DFT results

HCOOH adsorbed on amorphous HfO2 with 6.7 F per nm², coverage 0.84 per nm², reacted: split into CHO2 (on Hf) and H (on O), 1 O-H bond opened by HSE06-D3//r2SCAN+rVV10 (remark: not checked against measurements; one small patch, and a learned potential made the glass; the surface is metastable, as it has a lower form; other products may be lower) -> reactive adsorption energy from the gas (negative if exothermic) -1.74 eV
an extra Pd atom in amorphous Ru70Ta30, relaxed from the largest voids, mean over sites by PBEsol on r2SCAN geometries (remark: not checked against measurements; a learned potential made the glass) -> solution energy (against bulk Pd) 0.10 eV